Computed values

With PBEsol, we obtain for the neutral W vacancy in ditungsten boride [I4/mcm] (calculated in a cell of 24 atoms) a density of states within about 0.4 eV of the Fermi level of 0.494 states/eV per atom.
With PBEsol, we obtain for Zr2C [P-3m1] a density of states within about 0.4 eV of the Fermi level of 0.830 states/eV per atom.
With HISS, we obtain for Sc6YSe7S [P1] (small pair separation) a density of states within about 0.4 eV of the Fermi level of 0.324 states/eV per atom.
Calculations on a substitutional F impurity at the C site in MAX-phase GaTi2C (site fraction 1/8) with HSE06 yield a density of states within about 0.4 eV of the Fermi level of 0.302 states/eV per atom.
With HSE06, we obtain for Pt substituting for Nb in C15 NbCr2 [Fd-3m] (1 in 8) a density of states within about 0.4 eV of the Fermi level of 0.571 states/eV per atom.
Calculations on MoHfSi [P-62m] with BLYP yield a density of states within about 0.4 eV of the Fermi level of 0.868 states/eV per atom.
Calculations on a neutral W-on-Ta antisite in Ta3W4Mo [R3] (32-atom cell) with r2SCAN+rVV10 yield a density of states within about 0.4 eV of the Fermi level of 0.687 states/eV per atom.
Calculations on CaAuZn2Ge [I4mm] with revTPSS yield a density of states within about 0.4 eV of the Fermi level of 0.331 states/eV per atom.
With optB88-vdW, we obtain for ditantalum silicide [I4/mcm] a density of states within about 0.4 eV of the Fermi level of 0.603 states/eV per atom.
Calculations on Ti3Si2 [P4/mbm] with PBEsol yield a density of states within about 0.4 eV of the Fermi level of 0.785 states/eV per atom.
With PBEsol, we obtain for a neutral Ba vacancy in BaAl2Sn2 [I4/mmm] (25-atom cell) a density of states within about 0.4 eV of the Fermi level of 0.409 states/eV per atom.
With PBEsol, we obtain for CrTiMn2Te6 [R3] a density of states within about 0.4 eV of the Fermi level of 0.674 states/eV per atom, a spin polarisation near the Fermi level of 3.03 % and a largest spin moment on one atom of 3.349 μB.
Calculations on a neutral In antisite on the Zn site (5-fold site) in In4Zn3AgBa2 [P-4m2] (calculated in a cell of 30 atoms) with r²SCAN yield a density of states within about 0.4 eV of the Fermi level of 0.483 states/eV per atom.
Calculations on La4InGe [P21/m] with HISS yield a density of states within about 0.4 eV of the Fermi level of 0.781 states/eV per atom.
Calculations on a substitutional W impurity at the Mo site in Rh4Mo [C2/m] (site fraction 1/6) with HSE06 yield a density of states within about 0.4 eV of the Fermi level of 0.804 states/eV per atom.
Calculations on substitutional Ir (site 2 of 2) in 4H hexagonal elemental silver (site fraction 1/36) with rev-vdW-DF2 (remark: doubtful: the k-mesh, or the interpolation on it, may be too coarse) yield a density of states within about 0.4 eV of the Fermi level of 0.323 states/eV per atom.
Calculations on Ba6NO3F2 [C2/m] with PBEsol yield a density of states within about 0.4 eV of the Fermi level of 0.189 states/eV per atom.
With HISS, we obtain for the neutral Zn vacancy in Ga2Zn3Sr [P6/mmm] (calculated in a cell of 36 atoms) a density of states within about 0.4 eV of the Fermi level of 0.267 states/eV per atom.
With HSE06, we obtain for TaTiMg [P4/nmm] a density of states within about 0.4 eV of the Fermi level of 0.668 states/eV per atom.
With vdW-DF-cx, we obtain for La3Pt4Cd4 [Immm] a density of states within about 0.4 eV of the Fermi level of 0.549 states/eV per atom.
Calculations on the neutral Pt vacancy (4-fold site) in NiPt3La2Si4 [P-4m2] (calculated in a cell of 30 atoms) with r2SCAN+SOC yield a density of states within about 0.4 eV of the Fermi level of 0.487 states/eV per atom.
Calculations on Sb substituting for Si in Ir2AuSi2 [I4/mmm] (1 in 18) with optB86b-vdW yield a density of states within about 0.4 eV of the Fermi level of 0.206 states/eV per atom.
Calculations on V2TaTiGe2 [P4mm] with r²SCAN yield a density of states within about 0.4 eV of the Fermi level of 0.473 states/eV per atom.
Calculations on the neutral Ag self-interstitial in ZnAgYLa [P4mm] (calculated in a cell of 32 atoms) with rev-vdW-DF2 yield a density of states within about 0.4 eV of the Fermi level of 0.871 states/eV per atom.